At the RPBE//rev-vdW-DF2 level, cyclo[CH(SiI3)CHCHCHCH]* -> cyclo[CH(SiI2)CHCHCHCH]* + I* on Si-terminated Mo3Si(110) shows an E_a from the adsorbed reactant of 0.50 eV and a transition-state energy referenced to the vapor-phase reactant of -0.08 eV. At the rev-vdW-DF2 level, the reaction cyclo[CH2CH2CH2CH2CH2]* → cyclo[CH2CH2CH2CH2CH]* + H* on Mo(111) (remark: this method missed its lab check) shows an E_a from the adsorbed reactant of 0.33 eV and a transition-state energy referenced to the vapor-phase reactant of -0.20 eV. According to r²SCAN+rVV10//rev-vdW-DF2, the reaction CCCCC* → CCCC* + C* on Si-terminated PtSi(011) (axes b < a < c) (remark: the same calculation in rev-vdW-DF2 missed its lab check; a much lower path may exist) has an E_a from the adsorbed reactant of 2.34 eV. At the optB88-vdW//rev-vdW-DF2 level, the dissociation of adsorbed RhF into adsorbed Rh and F on Rh(111) with 6.0 preadsorbed N atoms per nm² (in-plane cell area 1.01 nm²) (remark: the same calculation in rev-vdW-DF2 missed its lab check on clean surfaces' barriers; the layer has a lower arrangement that the search missed) shows an E_a from the adsorbed reactant of 0.77 eV, a reverse activation barrier from the separately adsorbed products of 0.38 eV and a transition-state energy relative to that on the clean surface, both referenced to the gas phase of 0.08 eV. According to r²SCAN+rVV10//rev-vdW-DF2, CH2C(CH2)CH2O* decomposition to tmm* and O* over Ru(10-15) (tmm: trimethylenemethane) (remark: the same calculation in rev-vdW-DF2 missed its lab check) has an E_a from the adsorbed reactant of 0.89 eV. According to RPBE//rev-vdW-DF2, cyclo[CH2CH2CH2CH2CHCH]_ads → cyclo[CH2CH2CH2CHCHCH]_ads + H_ads at the iridium (111) surface (remark: the reactant is unbound in this method, so this means little) has an E_a from the adsorbed reactant of 0.50 eV. At the optB88-vdW//rev-vdW-DF2 level, the reaction Ni(Me-amd)* → Ni* + Me-amd* on Al/Ni-terminated NiAl(110) precovered with 4.3 CN per nm² (0.94 nm² cell, Me-amd: N,N'-dimethylacetamidinate) (remark: the same calculation in rev-vdW-DF2 missed its lab check on clean surfaces' barriers; the surface itself rearranges; the saddle has no imaginary mode on a rigid slab; the layer rearranges into a higher form than its reference, and a lower one may exist; the search may have missed a lower arrangement of the layer) shows an E_a from the adsorbed reactant of 0.20 eV. According to rev-vdW-DF2, the reaction chain-C6* → CCCC* + C2* on Si-terminated tetragonal MoSi2(112) (chain-C6: a chain of bare carbon atoms) (remark: this method missed its lab check) has an E_a from the adsorbed reactant of 2.37 eV.